Calculated properties

compound & symmetry & case & theory & remark & result \\
\hline
Hf1 Si2 Ta2 Zr1 & - & film with its surfaces parallel to the (100) planes, thickness ≈ 8 Å, Mo substituted for the outermost Ta & vdW-DF-cx & - & magnetization M 0.00 μB per atom \\
Au1 Cu1 Hf1 Zn1(110) & F$\bar{4}$3m, cubic & d$_{slab}$ = 8.9 Å & MVS & - & computed E$_{gap}$ 0.00 eV \\
Pb3 S3 Se1 Sn1(11$\bar{2}$0) & R3m, rhombohedral & d$_{slab}$ = 6.3 Å & HSE06 & doubtful: the cell's symmetry or starting geometry may have kept it from a lower structure & computed E$_{gap}$ 0.98 eV \\
Al7 Ga5 & C2/m, monoclinic & neutral point defect V$_{Ga}$ (next to 10 Al and 2 Ga), 36 atoms/cell & PBEsol & - & density of states N(E) averaged over approximately E$_{F}$ ± 0.4 eV 0.407 states/eV per atom \\
Cd2TaNbO7 & Cm & - & SOGGA11-X & - & computed E$_{gap}$ 6.71 eV \\
Al2 B1 In1 P4 & R3m, rhombohedral & point defect Ga$_{Al}$ (site 1 of 2), 1/8 substitution & vdW-DF-cx & doubtful: it includes the strain energy of another functional's geometry & substitutional energy 0.46 eV \\
Co1 Ge1 Ti1(100) & Pnma, orthorhombic & d$_{slab}$ = 12.3 Å & r²SCAN & - & E$_{surf}$ 2.23 J m-2 \\
NiAl2O4 & I41/amd & Zn substituting for Ni, 1 in 4 & PBEsol & - & density of states N(E) averaged over approximately E$_{F}$ ± 0.4 eV 0.338 states/eV per atom; spin polarization around the Fermi energy -99.97 %; total spin magnetic moment of the cell 6 Bohr magnetons; maximum local spin moment 1.542 Bohr magnetons \\
As1 In7 P6 & R3m, rhombohedral & point defect Pb$_{In}$ (site 2 of 7), 1/21 substitution & r²SCAN & - & lattice constant a 4.217 Å; lattice parameter c 72.16 Å; average distance from the dopant site to its 4 nearest neighbors 2.697 Å; ΔV/V (per-atom volumes) 1.282 % \\
Cd4 S1 Se1 Te2 & Pm, monoclinic & - & PBEsol & - & average distance from Se to its 4 nearest neighbors 2.674 Å; average distance from S to its 4 nearest neighbors 2.583 Å \\
Ge4RuP4 & P1 & - & HSE06 & - & formation energy per atom -0.31 eV per atom \\
Sb1 Se1 & P$\bar{3}$m1, trigonal & point defect S$_{Se}$ (site 3 of 3), 1/24 substitution & r2SCAN+D3(BJ) & - & lattice constant a 4.072 Å; lattice parameter c 23.15 Å; average distance from the dopant site to its 6 nearest neighbors 2.940 Å; ΔV/V (per-atom volumes) -0.285 % \\
Co2 La6 Ni1(11$\bar{2}$0) & P$\bar{3}$1m, trigonal & d$_{slab}$ = 10.3 Å & PBEsol & - & E$_{surf}$ 0.93 J m-2 \\
Bi1 Si1 Te3 & R$\bar{3}$, rhombohedral & free-standing 2D crystal, thickness of 2 layers & r2SCAN+D3(BJ) & - & cleaving energy 0.28 J m-2 \\
Sn1 Te1 & P$\bar{3}$m1, trigonal & neutral point defect V$_{Sn}$, 36 atoms/cell & optPBE-vdW & - & density of states N(E) averaged over approximately E$_{F}$ ± 0.4 eV 0.252 states/eV per atom \\
S1 Sn1 Te1 & Imma, orthorhombic & - & HSE06 & doubtful: it includes the strain energy of another functional's geometry & formation energy per atom -0.22 eV per atom \\